{"compound": "gas-phase dissociative ionization e⁻ + TaF5(NCMe) → TaF5 + MeCN⁺ + 2 e⁻", "system": "NCMe: acetonitrile", "method": "PBE0-D3(BJ)//ωB97X-D3(BJ)", "remark": "not checked against measurements", "thermodynamic threshold energy at 0 K [eV]": 12.72}
{"compound": "gas-phase dissociative ionization e⁻ + Ni(MeCp) → Ni⁺ + MeCp + 2 e⁻", "method": "r2SCAN-D4//ωB97X-D3(BJ)", "remark": "not checked against measurements", "thermodynamic threshold energy at 0 K [eV]": 10.90}
{"compound": "gas-phase DEA reaction RuH2(CO) + e⁻ → RuH(CO)⁻ + H", "method": "ωB97M-V//ωB97X-D3(BJ)", "remark": "not checked against measurements; a ground state's spin is unsure", "thermodynamic threshold energy at 0 K [eV]": 1.84}
{"compound": "gas-phase DEA reaction BFBr2 + e⁻ → BBr2⁻ + F", "method": "r2SCAN-D4//ωB97X-D3(BJ)", "remark": "not checked against measurements", "thermodynamic threshold energy at 0 K [eV]": 5.46}